{"compound": "T′-type Ni2La3O6", "system": "double counting: following, kelvin: 600", "method": "PBEsol+DMFT at 600 K", "proportion of states on the magnetic ions at the poorer edge of the DMFT band gap, defined as 0 if the gap is absent or set by a broad band [%]": 0.0}
{"compound": "PtCs2P2", "space_group": "Cmcm", "method": "HSE06 with spin-orbit coupling", "difference between the direct and fundamental band gaps (HSE06+SOC) [eV]": 0.19, "HSE06 band gap reduction due to spin-orbit coupling [eV]": 0.00}
{"compound": "Mo2FeCdO8", "space_group": "P2", "method": "r2SCAN+U", "volume [Å³ per atom]": 11.8}
{"compound": "PtPb2I6", "space_group": "C2/m", "method": "DD-r2SCANH with spin-orbit coupling", "calculated band gap [eV]": 2.12}